DFT results

Y3AsS2 (P-3m1); DFT-r2SCAN; volume: 22 Å³ per atom
Rb2KUSe4 (P2/m); r²SCAN+rVV10; volume: 33 Å³ per atom
Rb2KOBr (P4/mmm); r²SCAN+rVV10; volume: 30 Å³ per atom
Ag2Ga10Sn (Fmmm); DFT-r2SCAN; volume: 19 Å³ per atom